Calculated properties

AlBaGa3, (100) film, approx. thickness 11 Å, Mg instead of the outermost Al by GGA-PBEsol -> WF 3.3 eV
AsAuC2Ta4 (No. 187), (11-20) face, 6.5 Å thin film by HSE06 -> WF 4.0 eV
Sc5Ru4Ga (P4/mmm), (110) surface, 9.1 Å film by GGA-PBEsol -> WF 4.1 eV
Co2ZnSi (P4/mmm), (110) surface, 11.4 Å film by r2SCAN+rVV10 -> WF 5.0 eV
TiPdP (Pnma), (001) surface, 14.6 Å film by r²SCAN -> WF 3.9 eV
Cu2Si2Yb, (100) film, slab thickness of about 8 Å by HSE06 -> WF 4.2 eV
CuLaNiY (No. 216), (110) face, 7.3 Å thin film by GGA-PBEsol -> WF 3.0 eV
Co2Ga3RhZr3 (No. 189), (10-10) face, 18.0 Å thin film by r²SCAN -> WF 4.0 eV
AgAu (No. 51), (001) face, 15.0 Å thin film by HSE06 -> WF 4.8 eV
CrIr (No. 51), (100) face, 8.3 Å thin film by HSE06 -> WF 5.0 eV
Cr4Mo3 (No. 139), (110) face, 10.5 Å thin film by r²SCAN -> WF 4.6 eV
KS2Yb, (11-20) film, approx. thickness 8 Å, Na instead of the outermost K by GGA-PBEsol -> WF 5.0 eV